According to r2SCAN, trigonal SrCa$_2$Se$_3$ (space group #164) has a ΔE$_f$ of -2.33 eV per atom.
At the r2SCAN level, tetragonal Y$_4$Ir$_3$Pd (space group #123) shows a ΔE$_f$ of -0.91 eV per atom.